Task: estimate the ωB97M-V//r²SCAN+rVV10 result for the reaction Hf* + ZrCl4(g) → [1 Zr in Hf's place]* + HfCl4(g) at a top Hf atom (originally bonded to 5 O) on bare amorphous HfO2 (1.19 nm² cell) (remark: not checked against measurements; one patch of a glass that a learned potential made).
Answer: energy of reaction for the conversion -0.04 eV